Calculations on IrTaP (Pnma) with r²SCAN yield a mean atomic volume of 14 Å^3/atom.